First-principles data

cubic Cs1 Ir1 O6 Rb2 [Fm-3m] by DFT (PBEsol) => ΔEf -0.99 eV per atom
trigonal Ge2 Mg1 Rh2 Y1 [P-3m1] by DFT (PBEsol) => ΔEf -0.81 eV per atom
HfPdGe [P63mc] by DFT (PBEsol) => ΔEf -0.80 eV per atom
orthorhombic C3 Hf1 Ta1 W1 [Imm2] by PET-OMAD-S (machine-learned potential) => ΔEf -0.54 eV per atom
NiPt5Cu4Ga2 [C2/m] by DFT (r2SCAN) => ΔEf -0.37 eV per atom
cubic Cs2 Hg1 Se1 [Fm-3m] by PET-MAD-S 1.6 (machine-learned potential) => ΔEf -0.91 eV per atom
tetragonal F4 Hg1 Sr1 [P4/nmm], superlattice with 2/2 periodicity by DFT (r2SCAN) => ΔEf -2.93 eV per atom
tetragonal Pb1 Sb1 Ti2 Zr2 [I4mm] by hybrid DFT (HSE06) => ΔEf -0.50 eV per atom